Computed values

Task: estimate the RPBE result for the (111) surface of NiGe2 (P4/mbm).
Answer: adsorption energy of C by RPBE 3.22 eV, adsorption energy of CH3 by RPBE 0.57 eV and adsorption energy of C less that of CH3 by RPBE 2.65 eV

Q: What does RPBE give for the (201) facet of Ti2Pd2In (P4/mbm, No. 127)?
A: The adsorption energy of C by RPBE is 1.80 eV.

Q: What does RPBE give for the (001) facet of ReCoB4 (Pmma, No. 51)?
A: The adsorption energy of C by RPBE is 1.20 eV.

Task: estimate the RPBE result for the (100) facet of ε-iron monosilicide.
Answer: adsorption energy of C by RPBE 2.46 eV

Task: estimate the RPBE result for the (0001) facet of Pt7Ag5B2 (P31m, No. 157) (slab: large).
Answer: adsorption energy of C by RPBE 3.81 eV, adsorption energy of CH3 by RPBE 0.80 eV and adsorption energy of C less that of CH3 by RPBE 3.01 eV

Task: estimate the RPBE result for the (210) facet of HfCoP (Pnma, No. 62) (slab: large).
Answer: adsorption energy of C by RPBE 2.25 eV, adsorption energy of O by RPBE -0.62 eV and adsorption energy of C less that of O by RPBE 2.87 eV

Task: estimate the RPBE result for the (100) facet of cobalt ditelluride (Pa-3, No. 205).
Answer: adsorption energy of C by RPBE 4.10 eV, adsorption energy of CH3 by RPBE 1.17 eV and adsorption energy of C less that of CH3 by RPBE 2.92 eV

Q: What does RPBE give for the (110) surface of HoPd2Sn (Fm-3m)?
A: The adsorption energy of C by RPBE is 2.95 eV, the adsorption energy of CH3 by RPBE is 0.99 eV and the adsorption energy of C less that of CH3 by RPBE is 1.96 eV.

Task: estimate the RPBE result for the (201) facet of molybdenum iron boride (P4/mbm, No. 127) (slab: large).
Answer: adsorption energy of C by RPBE 1.58 eV, adsorption energy of O by RPBE -0.96 eV and adsorption energy of C less that of O by RPBE 2.53 eV

Task: estimate the RPBE result for the (100) facet of NaCl-type strontium monoxide.
Answer: adsorption energy of C by RPBE 4.82 eV

Q: What does RPBE give for the (100) surface of Ru3OsGeSi3 (P21)?
A: The adsorption energy of C by RPBE is 2.49 eV.

Task: estimate the RPBE result for the (001) facet of diplatinum silicide (I4/mmm, No. 139).
Answer: adsorption energy of C by RPBE 3.39 eV